Simulation summary

hydroxylated m-ZrO2(-111) with 4.5 bridging OH groups per nm², reaction O-Zr(NMe2)3* → O-Zr(NMe2)(NMeCH2)* + HNMe2 (hydrogen transfer between ligands; following O-H* + Zr(NMe2)4 → O-Zr(NMe2)3* + HNMe2; the grafted Zr is bonded to two O of the surface), surface cell area 1.33 nm²; rev-vdW-DF2//r2SCAN+rVV10 (remark: not checked against measurements); E_a: 1.52 eV; backward barrier from the adsorbed products: 0.57 eV; overall kinetic barrier for reaction and desorption (largest cumulative climb between any state and a later one): 2.10 eV
glassy SrTiO3, reaction Ti-O + H2O → Ti-OH + H-O of one molecule with one Ti-O bond, at a representative 1.87 Å Ti–O bond, attacked Ti coordinated by 4 O, leaving O by 2 Ti and 2 Sr at 89°, 91° and 136° to the bond; r2SCAN+rVV10 (remark: this method missed its lab check on reaction energies; a learned potential made the glass; other bonds change too; the search is unsure in glasses with a metal); Gibbs free energy of reaction at 25 °C with each gas at 1 bar: 0.19 eV; Gibbs free energy of reaction at 400 °C with each gas at 1 bar: 0.82 eV; Gibbs free energy of reaction at 900 °C with each gas at 1 bar: 1.62 eV
decomposition of surface-bound Mo(N(CH3)2) to adsorbed Mo and adsorbed N(CH3)2 on molybdenum (111); harmonic transition-state theory on optB88-vdW//rev-vdW-DF2 (remark: the same calculation in rev-vdW-DF2 missed its lab check on barriers); log10 of the rate constant of the forward reaction in s⁻¹ at 200 °C: 2.0; log10 of the rate constant of the forward reaction in s⁻¹ at 300 °C: 3.9; log10 of the rate constant of the forward reaction in s⁻¹ at 400 °C: 5.2; base-10 logarithm of the per-site reverse rate constant in s⁻¹ at 300 °C and unit coverages: 5.6
amorphous In-Ga-Zn oxide (In:Ga:Zn = 1:1:2), Zn atom (bonded to 4 O at 1.88 to 2.17 Å), defect-free, quenched sample 3; HSE06 on r2SCAN geometries (remark: such values missed their lab check; a learned potential made the glass); C_Q(⁶⁷Zn): 31.1 MHz